oxygen on Nb(110), after 300 L of O2 at 600 K by kinetic Monte Carlo on PET-MAD (a learned potential) => θ_O 0.96 ML
oxygen on a monolayer of Pd on Ru(0001), after 1000 L of O2 at 550 K by kinetic Monte Carlo on r²SCAN (runs: 128) => θ_O 0.005 ML
chemisorbed oxygen on Mo(110) dosed at 300 K with 1000 L of O2 by kinetic Monte Carlo on the mean of r²SCAN and BEEF-vdW => θ_O 1 ML
O* on Pt_ML/Ru(0001) after O2 exposure (300 L, T = 600 K) by kinetic Monte Carlo on r²SCAN => θ_O 0.00 ML
oxygen on Ru(0001), after 1 L of O2 at 200 K by kinetic Monte Carlo on the mean of r²SCAN and BEEF-vdW => θ_O 0.28 ML